First-principles data

With HSE06, we obtain for GaInAl2TeSeS2 (space group Pm, #6) (remark: doubtful: it includes the strain energy of another functional's geometry) a formation energy referenced to the Pm phases of In3GaTeSeS2 and Al3GaTeSeS2 of -3.763 meV per atom.